Simulation summary

PET-OMAD-S (machine-learned potential) gives InIrPdCa$_2$ (Pmmn, #59) (superlattice period 2 + 2) a shear modulus (Hill average) of 31.74 GPa, a Young's modulus (Hill average) of 83.59 GPa, a Poisson's ratio (Hill average) of 0.317, a longitudinal speed of sound in a polycrystal of 3.982 km/s, a transverse speed of sound in a polycrystal of 2.061 km/s and an elastic Debye temperature of 245.4 K.